formula  symmetry  method  highest spin moment in any atom-centred sphere [μB]
Ir2CrTa  #123  r2SCAN meta-GGA  2.86
Fe2HfSc  #123  r2SCAN meta-GGA  2.12
Ga9Co2Ca3  #71  r2SCAN meta-GGA  1.44
PuBrF  P4/nmm  r2SCAN+U  5.27